Relaxed structures from a DFT study of Ge on In's site at the In core of the 30° Shockley partial in InP (F-43m)

They can include metastable forms and reference structures, such as a clean host or a free molecule. Learned potentials proposed many of the starting structures, and made any amorphous part.

The defect in the dipole's cell (GeIn287P288), relaxed in r2SCAN:
576
Lattice="22.3452 -20.4671 0.9988 21.172 20.4671 -0.9253 0 0 16.707" pbc="T T T"
P 13.006 9.792 -0.41
In 27.544 7.223 -0.262
P 27.515 9.776 -0.259
In 15.434 10.632 -0.279
In 29.911 10.637 -0.343
P 15.468 13.198 -0.253
P 17.895 6.389 -0.231
P 25.142 6.375 -0.2
In 20.313 7.227 -0.196
P 20.286 9.783 -0.21
In 22.698 10.628 -0.205
P 22.701 13.184 -0.164
In 17.894 14.042 -0.174
In 25.107 14.035 -0.199
P 17.966 16.602 -0.08
P 25.131 16.59 -0.113
In 20.391 17.468 -0.056
In 15.861 0.441 0.032
P 13.523 -0.482 0.14
In 28.007 -2.976 0.229
In 13.551 -3.036 0.294
P 32.949 -3.738 0.358
In 11.18 -6.569 0.486
In 32.944 -6.327 0.48
P 11.229 -4.054 0.496
P 8.741 -7.29 0.621
In 6.349 -3.009 0.74
In 35.356 -2.91 0.865
P 6.391 -0.446 0.875
In 4.058 0.468 0.996
P 42.949 -0.439 1.102
In 40.559 0.43 1.165
P 4.405 3.003 1.246
In 6.86 3.832 1.306
P 35.456 -0.321 1.358
P 6.922 6.391 1.419
In 35.922 3.853 1.538
P 9.975 -0.64 1.637
P 35.95 6.404 1.564
In 9.361 7.207 1.615
P 11.892 2.921 1.717
P 33.514 2.969 1.724
In 31.145 7.281 1.695
P 31.135 9.823 1.729
In 11.797 10.671 1.66
In 14.303 3.825 1.842
P 14.245 6.383 1.76
P 28.759 6.394 1.823
In 16.668 7.229 1.848
P 16.654 9.789 1.82
In 26.311 10.628 1.837
P 26.421 2.972 1.949
In 28.808 3.841 1.878
P 21.524 6.377 1.9
In 23.934 7.225 1.889
P 23.904 9.78 1.881
In 19.075 10.632 1.878
P 19.093 13.192 1.918
P 26.307 13.183 1.876
In 21.508 14.044 1.935
P 31.465 -0.341 1.988
P 19.185 2.976 1.95
In 21.595 3.823 1.963
P 21.567 16.602 2.029
In 23.979 17.468 2.002
P 24.187 -0.441 2.103
In 12.245 0.41 2.143
In 19.351 0.427 2.13
In 26.583 0.421 2.059
P 16.951 -0.428 2.183
P 19.531 -17.48 2.3
In 21.941 -16.614 2.251
P 22.009 -14.056 2.336
In 24.427 -13.203 2.341
In 21.997 -6.394 2.338
P 21.934 -3.838 2.261
In 17.105 -2.981 2.298
In 24.347 -2.992 2.267
In 17.189 -13.21 2.4
P 17.196 -10.654 2.427
P 24.454 -10.641 2.371
In 19.607 -9.8 2.376
In 26.877 -9.791 2.415
P 19.585 -7.243 2.357
P 26.878 -7.225 2.383
In 14.756 -6.406 2.448
P 14.712 -3.85 2.408
P 29.273 -3.788 2.353
In 31.7 -2.912 2.408
Ge 33.54 0.701 2.414
In 29.302 -6.364 2.456
In 9.965 -3.104 2.48
P 31.729 -10.682 2.558
In 12.377 -9.82 2.566
P 12.36 -7.272 2.61
P 34.166 -7.216 2.592
In 7.536 -6.44 2.717
In 36.598 -6.39 2.816
P 7.561 -3.889 2.778
In 7.823 0.428 2.806
P 36.654 -3.819 2.903
In 39.11 -3.009 3.012
P 2.967 -0.439 3.103
P 39.344 -0.455 3.228
In 0.58 0.437 3.162
In 36.972 0.403 3.354
P 8.134 2.928 3.378
P 37.113 2.971 3.588
In 10.593 3.724 3.746
P 10.585 6.31 3.725
In 34.777 7.27 3.667
In 32.353 3.974 3.794
P 32.352 6.495 3.78
In 13.001 7.213 3.831
P 13.007 9.789 3.768
In 29.928 10.652 3.829
P 17.888 6.376 3.948
In 27.55 7.243 3.914
P 27.525 9.795 3.917
In 15.43 10.642 3.896
P 15.453 13.21 3.92
P 15.527 2.97 3.968
P 30.013 2.987 3.959
In 17.953 3.818 4.024
In 25.211 3.827 4.031
P 25.15 6.382 3.975
In 20.306 7.223 3.983
P 20.287 9.782 3.968
In 22.7 10.633 3.973
P 22.716 13.193 4.013
In 17.882 14.042 4.007
In 25.125 14.051 3.979
In 30.136 0.422 4.081
P 22.814 2.971 4.059
P 17.942 16.602 4.11
P 25.19 16.612 4.062
In 20.366 17.464 4.125
P 20.589 -0.437 4.204
P 27.764 -0.446 4.174
In 15.662 0.425 4.234
In 22.982 0.42 4.183
P 23.129 -17.473 4.338
In 25.552 -16.611 4.341
In 20.724 -2.989 4.344
In 18.337 -16.617 4.399
P 25.629 -14.053 4.434
In 20.802 -13.203 4.43
P 23.216 -7.238 4.433
In 18.382 -6.395 4.448
P 18.323 -3.841 4.378
P 25.576 -3.839 4.373
In 27.994 -2.991 4.417
P 13.223 -0.437 4.368
P 18.391 -14.059 4.476
In 28.055 -13.207 4.499
P 20.816 -10.645 4.462
P 28.093 -10.643 4.514
In 16.005 -9.801 4.526
In 23.232 -9.796 4.455
P 15.979 -7.251 4.518
In 25.635 -6.397 4.459
P 33.004 -3.736 4.543
In 13.479 -2.987 4.475
P 13.603 -10.659 4.622
In 30.52 -9.795 4.625
P 30.536 -7.216 4.564
In 11.116 -6.36 4.671
In 32.957 -6.327 4.655
P 11.061 -3.77 4.69
P 8.736 -7.263 4.796
In 6.435 -3.001 4.909
In 35.463 -2.993 5.02
P 6.734 -0.442 5
In 4.29 0.427 5.138
In 33.613 0.664 5.192
P 42.868 -0.442 5.289
In 40.48 0.431 5.367
P 4.442 2.982 5.413
P 35.826 -0.477 5.461
In 6.883 3.815 5.463
P 6.933 6.379 5.582
In 35.967 3.915 5.683
P 35.98 6.455 5.745
P 33.572 3.112 5.836
In 9.365 7.206 5.782
In 11.796 10.67 5.836
P 11.841 2.885 5.924
P 14.231 6.36 5.942
In 31.143 7.285 5.894
P 31.134 9.828 5.907
In 14.273 3.794 6.032
In 28.796 3.846 6.034
P 28.756 6.398 5.996
In 16.656 7.219 6.023
P 16.648 9.783 5.992
In 26.31 10.623 6.016
P 31.478 -0.389 6.138
P 19.191 2.976 6.124
P 26.413 2.971 6.124
In 21.601 3.822 6.14
P 21.527 6.377 6.076
In 23.936 7.223 6.065
P 23.903 9.778 6.058
In 19.071 10.627 6.053
P 19.094 13.188 6.09
P 26.3 13.175 6.059
In 21.509 14.044 6.106
P 21.572 16.603 6.194
In 23.983 17.477 6.16
P 16.972 -0.437 6.28
P 24.167 -0.443 6.291
In 19.366 0.426 6.266
In 26.557 0.42 6.257
In 21.926 -16.613 6.432
P 21.932 -3.837 6.446
In 24.344 -2.993 6.447
P 19.513 -17.48 6.48
P 22 -14.056 6.513
In 24.417 -13.198 6.519
P 24.448 -10.64 6.546
P 19.587 -7.234 6.542
In 21.999 -6.392 6.519
P 14.713 -3.859 6.534
P 29.267 -3.811 6.527
In 17.104 -2.988 6.453
In 17.215 -13.182 6.579
P 17.207 -10.632 6.612
In 19.617 -9.789 6.557
In 26.872 -9.796 6.595
P 26.871 -7.233 6.559
In 14.761 -6.412 6.605
In 29.295 -6.379 6.635
In 31.692 -2.925 6.566
In 12.102 0.399 6.564
P 31.728 -10.684 6.731
In 12.377 -9.825 6.703
P 12.363 -7.279 6.698
P 34.163 -7.219 6.774
In 7.53 -6.455 6.907
In 9.928 -3.101 6.919
In 36.597 -6.406 7.014
P 7.529 -3.908 7
P 36.65 -3.844 7.129
In 39.089 -2.995 7.208
P 2.996 -0.427 7.191
In 7.678 0.445 7.234
In 0.6 0.436 7.278
P 39.288 -0.438 7.454
In 36.904 0.466 7.605
P 8.087 2.964 7.58
P 9.93 -0.63 7.746
P 37.096 3.016 7.765
In 34.765 7.288 7.847
In 10.56 3.743 7.94
In 32.36 3.896 7.95
P 10.574 6.323 7.904
P 13.005 9.79 7.945
P 32.361 6.447 7.953
In 12.995 7.215 8.008
In 29.913 10.635 8.01
P 15.558 2.975 8.142
P 29.997 3.002 8.117
P 17.895 6.391 8.124
In 27.547 7.223 8.098
P 20.284 9.784 8.146
P 27.516 9.776 8.096
In 15.433 10.631 8.076
P 15.466 13.195 8.104
In 30.188 0.46 8.193
P 22.812 2.967 8.24
In 17.969 3.837 8.196
In 25.214 3.82 8.215
P 25.144 6.374 8.154
In 20.313 7.228 8.16
In 22.698 10.629 8.151
P 22.698 13.186 8.192
In 17.89 14.042 8.181
In 25.105 14.036 8.157
P 25.128 16.591 8.243
P 27.799 -0.435 8.328
P 17.962 16.601 8.279
In 20.387 17.469 8.3
P 20.545 -0.432 8.388
In 15.862 0.441 8.388
In 22.949 0.414 8.368
P 23.135 -17.476 8.504
In 25.56 -16.616 8.501
P 25.581 -3.838 8.548
In 20.706 -2.984 8.52
P 13.524 -0.481 8.494
In 18.332 -16.614 8.584
P 25.631 -14.058 8.599
In 20.804 -13.203 8.611
P 20.821 -10.645 8.64
In 23.235 -9.797 8.635
P 23.219 -7.239 8.61
In 18.368 -6.388 8.627
In 25.637 -6.395 8.635
P 18.3 -3.832 8.557
In 13.552 -3.036 8.647
In 27.999 -2.981 8.585
P 18.395 -14.056 8.656
In 28.061 -13.224 8.666
P 28.092 -10.657 8.689
In 15.99 -9.792 8.706
P 15.959 -7.237 8.7
P 30.53 -7.229 8.742
P 32.98 -3.743 8.718
P 13.578 -10.626 8.801
In 30.518 -9.805 8.801
In 11.181 -6.568 8.839
In 32.949 -6.328 8.834
P 11.229 -4.053 8.849
P 8.743 -7.291 8.973
In 6.348 -3.01 9.096
In 35.418 -2.932 9.205
P 6.388 -0.446 9.231
In 4.052 0.466 9.352
P 42.946 -0.438 9.453
In 40.553 0.426 9.52
P 35.621 -0.398 9.633
P 4.403 3.001 9.602
In 6.857 3.831 9.661
P 6.92 6.388 9.773
In 35.926 3.894 9.877
P 35.973 6.441 9.914
P 9.974 -0.64 9.992
P 33.524 3.122 10.034
In 9.36 7.204 9.969
In 11.794 10.67 10.015
P 11.892 2.921 10.071
P 14.244 6.383 10.115
In 31.151 7.28 10.053
P 31.137 9.824 10.082
In 14.302 3.825 10.196
In 28.824 3.827 10.237
P 28.766 6.384 10.176
In 16.667 7.231 10.203
In 23.938 7.222 10.245
P 16.651 9.792 10.178
P 23.907 9.778 10.235
In 19.072 10.635 10.233
In 26.314 10.627 10.193
P 26.308 13.181 10.23
P 31.27 -0.456 10.31
P 19.187 2.976 10.305
P 26.43 2.968 10.303
In 21.599 3.821 10.32
P 21.528 6.376 10.254
P 19.089 13.195 10.275
In 21.504 14.046 10.29
In 26.582 0.415 10.413
P 21.561 16.605 10.387
In 23.974 17.469 10.358
P 16.956 -0.427 10.537
P 24.184 -0.442 10.456
In 12.245 0.409 10.497
In 19.358 0.427 10.486
In 21.934 -16.62 10.606
P 21.932 -3.837 10.613
In 24.344 -2.994 10.619
P 19.524 -17.483 10.654
P 22.005 -14.062 10.69
In 24.423 -13.212 10.695
P 24.445 -10.652 10.725
In 19.614 -9.791 10.729
P 19.587 -7.237 10.71
P 26.857 -7.249 10.735
In 21.998 -6.392 10.691
P 29.233 -3.841 10.704
In 17.107 -2.98 10.652
In 31.65 -2.956 10.738
In 33.51 0.657 10.669
In 17.205 -13.189 10.754
P 17.205 -10.637 10.781
In 26.867 -9.81 10.768
In 14.757 -6.404 10.802
In 29.278 -6.4 10.809
P 14.714 -3.848 10.762
In 9.965 -3.105 10.834
P 31.726 -10.686 10.912
In 12.379 -9.818 10.922
P 34.163 -7.219 10.95
P 12.361 -7.27 10.964
In 7.539 -6.445 11.073
P 7.563 -3.893 11.133
In 36.596 -6.401 11.181
In 7.822 0.427 11.16
P 36.655 -3.84 11.277
In 39.102 -3.01 11.374
P 2.957 -0.437 11.46
In 0.565 0.434 11.522
P 39.363 -0.46 11.596
In 36.978 0.377 11.709
P 8.133 2.928 11.732
P 37.096 2.959 11.928
In 34.778 7.273 12.019
In 10.592 3.724 12.099
P 10.584 6.31 12.079
P 32.351 6.509 12.148
P 13.005 9.79 12.124
In 32.378 3.984 12.15
In 13 7.214 12.185
In 29.935 10.641 12.191
P 15.527 2.97 12.322
P 30.037 2.966 12.309
P 17.888 6.375 12.301
P 25.158 6.376 12.33
In 20.307 7.223 12.336
In 27.56 7.236 12.268
P 20.287 9.781 12.32
P 27.529 9.79 12.271
In 15.428 10.644 12.257
In 22.701 10.633 12.325
P 15.449 13.212 12.289
In 25.126 14.051 12.332
In 30.12 0.388 12.437
P 22.822 2.969 12.414
In 17.953 3.817 12.377
In 25.221 3.82 12.387
P 22.716 13.193 12.365
In 17.877 14.045 12.366
P 25.191 16.612 12.415
P 27.736 -0.455 12.542
In 22.996 0.418 12.545
P 17.934 16.605 12.475
In 20.358 17.466 12.485
P 20.599 -0.435 12.562
In 15.664 0.424 12.587
P 23.122 -17.476 12.694
In 25.546 -16.615 12.697
P 18.325 -3.839 12.733
P 25.564 -3.848 12.726
In 20.726 -2.988 12.699
P 13.225 -0.438 12.721
In 18.316 -16.626 12.752
P 18.39 -14.065 12.828
P 25.626 -14.057 12.789
In 20.799 -13.208 12.784
P 20.814 -10.649 12.816
In 23.229 -9.801 12.809
P 23.209 -7.244 12.787
In 18.383 -6.393 12.803
In 25.628 -6.405 12.812
In 13.479 -2.988 12.829
In 27.98 -2.998 12.763
In 28.052 -13.212 12.854
P 28.09 -10.648 12.869
In 16.006 -9.797 12.881
P 15.981 -7.247 12.873
P 30.532 -7.225 12.916
P 32.987 -3.732 12.886
P 13.606 -10.655 12.977
In 30.518 -9.8 12.98
In 11.117 -6.363 13.027
In 32.949 -6.318 13.007
P 11.062 -3.772 13.044
P 8.739 -7.271 13.153
In 6.435 -3.002 13.262
In 35.449 -2.978 13.377
P 6.732 -0.442 13.353
In 4.287 0.427 13.491
In 33.59 0.643 13.462
P 42.854 -0.44 13.657
In 40.459 0.426 13.746
P 35.827 -0.477 13.841
P 4.442 2.982 13.766
In 6.883 3.816 13.816
P 6.932 6.38 13.937
In 35.951 3.902 14.027
P 35.981 6.446 14.094
In 9.365 7.207 14.137
P 33.571 3.089 14.204
In 11.794 10.676 14.19
P 11.841 2.884 14.277
P 14.23 6.36 14.295
In 31.154 7.267 14.269
P 16.649 9.78 14.348
P 31.138 9.814 14.274
In 14.273 3.794 14.385
In 28.814 3.836 14.371
P 21.528 6.376 14.428
P 28.762 6.39 14.353
In 16.657 7.217 14.376
In 23.938 7.221 14.414
P 23.904 9.776 14.409
In 19.072 10.626 14.406
In 26.311 10.621 14.367
P 19.096 13.186 14.443
P 26.301 13.174 14.411
P 31.471 -0.386 14.512
P 19.192 2.975 14.477
P 26.425 2.968 14.482
In 21.602 3.821 14.492
In 21.511 14.043 14.459
P 21.574 16.602 14.547
In 23.984 17.477 14.512
P 16.973 -0.438 14.633
In 19.368 0.425 14.619
In 26.578 0.416 14.635
P 24.181 -0.441 14.661
P 19.501 -17.483 14.836
In 21.916 -16.617 14.787
P 21.934 -3.837 14.802
In 17.105 -2.989 14.808
In 24.346 -2.993 14.803
P 21.996 -14.059 14.869
In 17.212 -13.186 14.928
In 24.413 -13.201 14.874
P 24.445 -10.643 14.901
In 19.616 -9.79 14.91
In 26.868 -9.8 14.948
P 19.587 -7.235 14.896
P 26.865 -7.238 14.912
In 21.999 -6.392 14.874
P 14.713 -3.86 14.889
P 29.254 -3.82 14.874
In 31.668 -2.912 14.901
In 12.102 0.399 14.917
P 17.207 -10.635 14.966
In 14.761 -6.414 14.96
In 29.288 -6.384 14.982
P 31.728 -10.683 15.087
In 12.378 -9.83 15.059
P 12.363 -7.282 15.054
P 34.159 -7.212 15.127
In 7.531 -6.456 15.259
In 9.928 -3.102 15.272
In 36.588 -6.387 15.378
P 7.53 -3.909 15.352
P 36.625 -3.818 15.504
P 2.997 -0.427 15.545
In 39.072 -2.989 15.569
In 0.602 0.436 15.633
In 7.68 0.445 15.585
P 39.244 -0.431 15.844
P 8.089 2.965 15.933
In 36.843 0.476 15.974
P 9.931 -0.631 16.098
P 37.084 3.016 16.123
In 34.764 7.274 16.195
In 10.562 3.743 16.294
In 32.374 3.841 16.304
P 10.575 6.324 16.258
P 32.373 6.401 16.336
In 12.997 7.216 16.36
P 15.557 2.974 16.494
P 29.994 3.009 16.48
In 17.969 3.836 16.548
In 30.241 0.477 16.559
P 22.812 2.967 16.593
In 25.214 3.821 16.562
P 20.544 -0.433 16.744
P 27.851 -0.427 16.715
In 22.947 0.414 16.725
P 23.135 -17.475 16.856
In 18.328 -16.617 16.942
In 25.56 -16.614 16.854
P 18.299 -3.834 16.912
P 25.589 -3.832 16.905
In 20.706 -2.985 16.875
P 18.389 -14.06 17.009
P 25.631 -14.056 16.953
In 20.8 -13.204 16.966
In 28.061 -13.221 17.02
P 28.092 -10.653 17.043
P 20.82 -10.646 16.994
In 23.235 -9.795 16.99
P 23.223 -7.237 16.965
In 18.366 -6.391 16.981
In 25.642 -6.391 16.99
In 15.987 -9.799 17.059
P 15.958 -7.243 17.054
P 30.527 -7.223 17.093
P 13.577 -10.64 17.157
In 30.517 -9.801 17.156
